| Crystal | System | Functional | Remark | Result |
|---|---|---|---|---|
| oxygen interstitial (O_i) in the vicinity of the SiO2–4H-SiC(11-20) interface | 1.0 Å inside a-SiO2 from interface 2, Si coordination number 2 (q = +2) and 2 (q = -2) | HISS | one site in one model; includes a wider rearrangement of the stack; the defect moves or rebonds away from this site; its depth differs with its charge; the same calculation in HSE06 missed its lab check | thermodynamic transition level ε(+2/+1) relative to the 4H-SiC valence band maximum 2.24 eV; thermodynamic transition level ε(+1/0) relative to the 4H-SiC valence band maximum 2.25 eV |
| oxygen interstitial (O_i) in the vicinity of the Al2O3–4H-SiC(0001) interface | Al2O3/4H-SiC(000-1) C-face interface 2, 0.5 Å into the amorphous Al2O3, neighbours 3 Al at q = 0 and 4 Al at q = -2 | r²SCAN | one site in one model; includes a wider rearrangement of the stack; the defect moves or rebonds away from this site; not converged with the cell's size; its depth differs with its charge; the same calculation in HSE06 missed its lab check | thermodynamic transition level ε(0/-2) relative to the 4H-SiC valence band maximum 0.70 eV |